crystal; space group; case; method; remark; mean electron effective mass [m_e]
ordered Hf0.8Zr0.2S2; C2/m; +3% [010]/[001] shear strain; rev-vdW-DF2; doubtful; 0.54
MgSnO3; P4mm; on the lattice of MgTiO3; rev-vdW-DF2; -; 0.24
beta-NaFeO2-type ZnGeN2; -; -; DFT-PBEsol; -; 0.18
C3H6S; P21/c; at 3 GPa; rVV10; doubtful; 3.14